DFT results

| formula | system | method | remark | Cu 2p3/2 relative binding energy (substrate line set to zero) [eV] |
|---|---|---|---|---|
| clean Cu2O(111) surface | surface Cu atom (bonded to H and 2 O; 0.6 Å below the adsorbate-free surface's top heavy atom) beside reacted SiH4 (split into SiH3 (on Cu and O) and H (on Cu)), adsorbate coverage of 0.81 per nm² | PBEsol ΔSCF on r²SCAN+rVV10 geometries | its lab check passed, but had no case like this; another termination may be more stable; the surface is metastable, as it has a lower form; includes a rearrangement of the slab; other products may be lower; less sure for a transition metal in a compound | 0.20 |